Calculated properties

Within B3LYP-D4/C-PCM with 12 explicit outer waters, the monocation [Ni(NO2)(H2O)4]⁺ in water solution (octahedral, triplet, ligand bound by 2 O; ligand, in any protonation state: nitrite) is found to have an average Ni–O bond distance to the ligand of 2.167 Å, an average Ni–Ow bond distance of 2.070 Å, a total number of HBs donated to the outer solvating waters of 8 and a number of HOH···solute hydrogen bonds from the outer waters of 5.
Within B3LYP-D4/C-PCM with 12 explicit outer waters, the monocation [Ni(NO3)(H2O)5]⁺ in water solution (octahedral, triplet, ligand bound by 1 O; ligand, in any protonation state: nitrate) is found to have an average Ni–O bond distance to the ligand of 2.148 Å, an average Ni–Ow bond distance of 2.088 Å, a total number of HBs donated to the outer solvating waters of 9 and a number of HOH···solute hydrogen bonds from the outer waters of 5.